Simulation summary

We ran transition-state theory on r2SCAN+rVV10 (no better than guessing on published processes) on the initial uptake of dicarbonyl(methylcyclopentadienyl)(nitrosyl)molybdenum after the inhibitor bis(dimethylamino)dimethylsilane (100 Pa; a full layer wherever it stays) on bare Mo(110) vs. amorphous Si3N4 (4.3 nm⁻² NH2, 4.3 nm⁻² NH) (precursor supplied at 10 Pa) (remark: this method missed its lab check on sticking probabilities; first steps on ideal surfaces, not a film's selectivity; one patch of a glass that a learned potential made; the slab has a lower form; this approach missed its lab check on selectivity; uptake on Mo(110) is rough) and found that its log10[uptake rate on Mo(110) / uptake rate on Si3N4] at 150 °C is 7.0, its log10[uptake rate on Mo(110) / uptake rate on Si3N4] at 250 °C is 5.6 and its log10[uptake rate on Mo(110) / uptake rate on Si3N4] at 350 °C is 4.7. We ran r2SCAN meta-GGA on an O atom (bonded to 3 In and 1 Zn at 1.98 to 2.24 Å) in amorphous mixed oxide of indium, gallium and zinc in the atomic proportions 3:1:2 (quenched sample no. 2, free of defects) (remark: such values missed their lab check; a learned potential made the glass) and found that its NQCC C_Q for ¹⁷O is 2.34 MHz and its electric-field-gradient (EFG) asymmetry η is 0.37.